Compound & Space group & Case & Method & Remark & Result \\
\hline
Pd4 Sc5 Si6 & No. 71 & structure optimized with r2SCAN, axes chosen so that c > b > a & PBEsol & - & ρλ along the a axis at constant λ 22.9 ×10⁻¹⁶ Ω m²; resistivity–mean free path product for transport along b, constant-λ approximation 40.2 ×10⁻¹⁶ Ω m²; c-axis ρ₀λ figure of merit in the constant-mean-free-path approximation 66.3 ×10⁻¹⁶ Ω m²; ρλ (constant λ, from direction-averaged σ) 35.9 ×10⁻¹⁶ Ω m² \\
eta-AuSn4 & No. 68 & r2SCAN cell and atomic positions, with b > a > c & r2SCAN + Boltzmann transport with a constant mean free path & this method missed its lab check; the bands' parts of the mean Hall coefficient nearly cancel, so unequal scattering could change even its sign & ordinary Hall coefficient R0 at 295 K in a weak field parallel to a (negative for electron-like carriers) 0.824 ×10⁻¹⁰ m³/C; ordinary Hall coefficient for B ∥ b and ωcτ ≪ 1 at 295 K (RH < 0 for electrons) -0.619 ×10⁻¹⁰ m³/C; low-field ordinary Hall coeff. (295 K, B ∥ c, n-type negative) -1.16 ×10⁻¹⁰ m³/C; ordinary ⟨RH⟩ (295 K, B → 0, orientation average) -0.318 ×10⁻¹⁰ m³/C \\
Si(100)-(2×1), with one H on each dimer atom & - & reaction Ru(C6H6)(chd) → Ru(C6H6)* + chd (Ru(C6H6)(chd) = (benzene)(1,3-cyclohexadiene)ruthenium), 1.18 nm² cell, gas at 10 Pa & transition-state theory on HSE06-D3(BJ)//r2SCAN+rVV10 & r2SCAN+rVV10 missed its lab check on sticking probabilities; a lower path may exist; from a constrained structure, not a true saddle; the adsorbed product is no minimum; the products lie above the transition state; with estimated vibrations & log₁₀ of the net reaction rate per surface site (s⁻¹) at 150 °C, side reactions ignored -12.1; log₁₀ of the net reaction rate per surface site (s⁻¹) at 250 °C, side reactions ignored -9.9; log₁₀ of the net reaction rate per surface site (s⁻¹) at 350 °C, side reactions ignored -8.4; log₁₀ of the net reaction rate per surface site (s⁻¹) at 450 °C, side reactions ignored -7.3 \\
pair of neutral He and Cu atoms in vacuum & - & lowest-energy state found, zero impact parameter, as a function of c.m. collision energy & scalar-relativistic LDA & not checked against measurements & distance of closest approach r0 at E = 1000 eV 0.223 Å; distance of closest approach r0 at E = 3000 eV 0.1238 Å \\
N vacancy close to the Si(001)/Si4O5N2 interface & - & 3.4 Å from interface 1 in a-Si4O5N2, coordinated by 3 Si & HISS & one site in one model; the same calculation in HSE06 missed its lab check & energy of the 0/-1 charge transition level above the valence-band maximum of silicon 1.21 eV \\
P1 Ru1 Ti1 & No. 189 & cell and coordinates from the r²SCAN meta-GGA & HSE06 & - & ballistic conductance per unit area across the (0001) plane 0.455 ×10¹⁵ S/m²; ballistic conductance per unit area across the (10-10) plane 0.293 ×10¹⁵ S/m²; ballistic conductance per unit area across the (11-20) plane 0.286 ×10¹⁵ S/m²; ballistic conductance per unit area across the (10-11) plane 0.430 ×10¹⁵ S/m² \\
formation of CHCCHCHC* and C* from CCHCHCCHC* on the Si-terminated (021) facet of TiSi2 in the C49 structure (axis convention a < c < b) & - & - & RPBE//rev-vdW-DF2 & not checked against measurements & reaction energy for separately adsorbed reactants and products -0.05 eV \\
Ru(tmm)(CO)3 adsorbed on Ru(0001) precovered with 5.0 O per nm² & - & 1.59 nm² cell, tmm: trimethylenemethane & RPBE//rev-vdW-DF2 & the same calculation in rev-vdW-DF2 missed its lab check on clean surfaces & E_ads (negative if bound) -0.05 eV \\
polar orthorhombic ZrO2 (space group 29) with cation-site Er at 6.25% and compensating O vacancies on 1.56% of the O sublattice & - & (111) layer strained biaxially by -2%, random alloy modelled by a single Zr30Er2O63 SQS, no domain walls, long axis as 1 and polarization direction as 3, fluorite taken as the nonpolar reference & r2SCAN+rVV10 & not checked against measurements & elastic constant C11 399 GPa; elastic constant C22 387 GPa; elastic constant C33 375 GPa; elastic constant C23 133 GPa; elastic constant C13 137 GPa; elastic constant C12 175 GPa \\
gaseous HfCl3(OSiH3)⁻ & - & doublet, anion of: trichloro(siloxo)hafnium & ωB97X-D3(BJ) & - & zero-point energy EZP 0.871 eV \\
step in which adsorbed CHCHO and adsorbed O react to give adsorbed CCHO and adsorbed OH on Mo(321) & - & - & harmonic transition-state theory on r2SCAN+rVV10//rev-vdW-DF2 & the same calculation in rev-vdW-DF2 missed its lab check on barriers & log₁₀(k1/s⁻¹), forward step, per site with θ = 1 for each adsorbed reactant, T = 200 °C 1.7; log₁₀(k1/s⁻¹), forward step, per site with θ = 1 for each adsorbed reactant, T = 300 °C 3.7; log₁₀(k1/s⁻¹), forward step, per site with θ = 1 for each adsorbed reactant, T = 400 °C 5.0; log10 of the reverse reaction rate per site in s⁻¹ at unit coverages and 300 °C 4.0 \\
InGaZnO4 (IGZO) & No. 10 & N_O–N_O complex, cation-ordered structure, lowest-energy configuration for each charge state & r2SCAN & the supercell may bias an open shell's anisotropy; not checked against measurements & lowest principal elastic dipole moment at charge -1 and EF = Ev (positive sign: defect expands the lattice) 1.1 eV; second-largest principal value of the elastic dipole tensor Pij at q = -1 with the Fermi level at the valence band edge (positive sign for expansion) 3.3 eV; highest elastic dipole principal value for the defect with charge -1, Fermi level at the top of the valence band (expansion positive) 4.9 eV \\
tetragonal (P42/nmc) HfO2 doped with 6.25 at.% Si (cation basis) & - & in-plane cell vectors of the polar phase's (001) plane scaled by +2% biaxial strain, own orientation of lowest energy, one special quasi-random Hf30Si2O64 cell & PBEsol & the same calculation in r2SCAN+rVV10 missed its lab check; the tetragonal cell is distorted, and is tetragonal only on average & mean static k value at fixed strain 20.7; static relative permittivity perpendicular to the film plane, strain held fixed, 4-fold axis lying in the plane 22.9; lowest principal static κ at fixed strain 17.7; intermediate principal value of the clamped static dielectric tensor 21.4; largest principal static dielectric constant at fixed strain 23.1 \\
gas-phase dissociation Rh(hfac)(C2H4) → Rh(C2H4) + hfac & - & hfac: hexafluoroacetylacetonato & PBE0-D3(BJ)//ωB97X-D3(BJ) & not checked against measurements & bond dissociation energy at 0 K 3.71 eV \\
polar orthorhombic (Pca21) Hf0.5Zr0.5O2 with Mg on 3.12% of the cation sites and compensating vacancies on 1.56% of the O sites & - & (001) film at -3% biaxial strain, one quasi-random Zr16Hf15MgO63 cell, lowest unconstrained path found for polarization reversal in 32 formula units & LDA & not checked against measurements; the path passes a structure below both polar states & ΔEsw (switching barrier) 27.6 meV per formula unit \\
tetragonal (P42/nmc) Hf0.5Zr0.5O2 with Al on 12.5% of the cation sites and compensating vacancies on 3.12% of the O sites & - & stress-free, one quasi-random Hf14Zr14Al4O62 cell & HSE06 & the same calculation in r2SCAN+rVV10 missed its lab check; the tetragonal cell is distorted, and is tetragonal only on average & mean static k value at fixed strain 25.4; lowest principal static κ at fixed strain 20.6; intermediate principal value of the clamped static dielectric tensor 26.2; largest principal static dielectric constant at fixed strain 29.3 \\
gaseous WCl2(NH2)⁺ & - & triplet, cation of: amidodichlorotungsten & ωB97M-V//ωB97X-D3(BJ) & the singlet is spin-contaminated, so the true gap may differ much; a ground state's spin is unsure & singlet–triplet electronic energy gap (ES − ET) 0.05 eV \\
beta-silicon nitride & No. 176 & Ti_i, charge +2, spin 1, about S6 symmetry, nucleus: Si with 4 N at 1.72 to 1.75 Å, 4.54 Å from the atom with the most spin, mean of 6 alike & PBEsol on HSE06 geometries & - & local spin population from Voronoi analysis 0.002 electrons \\
wurtzite BeO with Mg on 16.7% of the cation sites & - & stress-free, one quasi-random Be40Mg8O48 cell & PBEsol & not checked against measurements & thickness-extensional coupling factor squared, k_t² 4.0 % \\
unsupported 12-cation-layer Hf0.5Zr0.5O2 (011) slab cleaved from the monoclinic P21/c phase & - & Hf/Zr/Hf/Zr plane sequence, bare faces & r2SCAN+rVV10 & this method missed its lab check & cation interlayer relaxation Δd_1,2 vs. bulk (counted from the surface inward, top and bottom averaged) -17.4 %; cation interlayer relaxation Δd_2,3 vs. bulk (counted from the surface inward, top and bottom averaged) 6.0 %; cation interlayer relaxation Δd_3,4 vs. bulk (counted from the surface inward, top and bottom averaged) -2.8 %; cation interlayer relaxation Δd_4,5 vs. bulk (counted from the surface inward, top and bottom averaged) 0.9 %; cation interlayer relaxation Δd_5,6 vs. bulk (counted from the surface inward, top and bottom averaged) -0.6 %; cation interlayer relaxation Δd_6,7 vs. bulk (counted from the surface inward, top and bottom averaged) 0.3 % \\
Hf1 Mo1 Si1 & No. 62 & at the r2SCAN equilibrium geometry, lattice constants ordered b < a < c & HSE06 & - & ballistic conductance per unit area across the (001) plane 0.314 ×10¹⁵ S/m²; ballistic conductance per unit area across the (100) plane 0.320 ×10¹⁵ S/m²; ballistic conductance per unit area across the (010) plane 0.278 ×10¹⁵ S/m²; ballistic conductance per unit area across the (110) plane 0.292 ×10¹⁵ S/m²; ballistic conductance per unit area across the (101) plane 0.314 ×10¹⁵ S/m²; ballistic conductance per unit area across the (011) plane 0.282 ×10¹⁵ S/m² \\
pair of neutral Cl and Au atoms in vacuum & - & lowest-energy electronic solution found, classical scattering integral over the repulsive part of the pair potential, energy as ECM & scalar-relativistic ωB97M-V & not checked against measurements & σMT(E = 100 eV) 4.17 Å²; σMT(E = 300 eV) 2.64 Å²; σMT(E = 1000 eV) 1.46 Å²; σMT(E = 3000 eV) 0.748 Å² \\
near-interfacial H_i defect in an a-HfO2/a-SiO2 stack & - & host a-SiO2, depth from interface 1: 2.1 Å, bonded neighbors: 1 O at q = +1, 1 Hf and 1 Si at q = -1 & TASK & one site in one model; not converged with the cell's size; its depth differs with its charge; the same calculation in HSE06 missed its lab check & (+1/-1) charge transition level above the VBM of amorphous HfO2 3.19 eV \\
gaseous tris(dimethylamino)(methyl)silane (SiMe(NMe2)3) & - & Si atom (bonded to 3 N and C), isolated, in vacuum & RPBE ΔSCF on r2SCAN+rVV10 geometries & - & Si 2p3/2 ionization potential (IP, relative to vacuum, aligned to one experimental line) 105.95 eV; ΔEB(Si 2p3/2) relative to Si bound to 4 H in SiH4(g) -1.15 eV \\
the gas-phase dissociative electron attachment e⁻ + SnMe2F → SnMeF + CH3⁻ & - & - & PBE0-D3(BJ)//ωB97X-D3(BJ) & not checked against measurements & 0 K thermochemical limit for the reaction 1.42 eV \\
single Mg atom on Se-deficient freestanding monolayer InSe, one Se atom removed from the top surface & - & - & r2SCAN+rVV10 & not checked against measurements; leaving the opening costs more; a lower state that displaces an atom of the sheet isn't counted & Eb for penetration through the sheet, from the most stable site 1.00 eV \\
gas-phase DEA reaction C2F5I + e⁻ → C2F5⁻ + I & - & parent molecule: pentafluoroiodoethane & r2SCAN-D4//ωB97X-D3(BJ) & not checked against measurements & 0 K thermochemical limit for the reaction 0.48 eV \\
appearance of Br⁺ from gaseous SFBr under electron impact (co-products: SF + 2 e⁻) & - & - & B2GP-PLYP-D3(BJ)//ωB97X-D3(BJ) & not checked against measurements & 0 K thermochemical limit for the reaction 13.86 eV \\
LaIrIn2 & Cmcm & r2SCAN structure, axes a < c < b & r2SCAN+SOC + Boltzmann transport with a constant relaxation time & the same calculation in r2SCAN missed its lab check on Hall coefficients for a constant mean free path; the mean Hall coefficient's sign depends on the scattering that is assumed & ordinary Hall coefficient R0 at 295 K in a weak field parallel to a (negative for electron-like carriers) -4.41 ×10⁻¹⁰ m³/C; ordinary Hall coefficient for B ∥ b and ωcτ ≪ 1 at 295 K (RH < 0 for electrons) 1.56 ×10⁻¹⁰ m³/C; low-field ordinary Hall coeff. (295 K, B ∥ c, n-type negative) -0.161 ×10⁻¹⁰ m³/C; ordinary ⟨RH⟩ (295 K, B → 0, orientation average) -1.00 ×10⁻¹⁰ m³/C \\
α-quartz silica & No. 154 & Cr_Si, net spin moment: 1 μB for charge +1, 2 μB for charge 0 & r2SCAN + one-dimensional multiphonon theory with HSE06 coupling & from an extrapolated curve; depends on where the coupling is taken; such values missed their lab check badly, and real capture can be far faster & hole capture cross section by direct multiphonon emission at room temperature for the defect in charge state 0 6.1e-16 cm² \\
polar orthorhombic (Pca21) HfO2 with La on 12.5% of the cation sites and Nb on 12.5% of the cation sites & - & stress-free, one quasi-random Hf24La4Nb4O64 cell & r2SCAN+rVV10 & - & CN_eff(La) 6.8; mean La bond length 2.371 Å; CN_eff(Hf) 6.6; mean Hf bond length 2.136 Å; CN_eff(Nb) 6.0; mean Nb bond length 2.020 Å \\
P21/c monoclinic phase of ZrO2 with Yb dopants at 18.8% of cation sites and charge-neutralizing O vacancies at 4.69% of sites & - & σ = 0, single SQS configuration, Zr26Yb6O61 & LDA & the monoclinic phase is strongly distorted & mean static k value at fixed strain 19.4; lowest principal static κ at fixed strain 17.6; intermediate principal value of the clamped static dielectric tensor 19.4; largest principal static dielectric constant at fixed strain 21.1 \\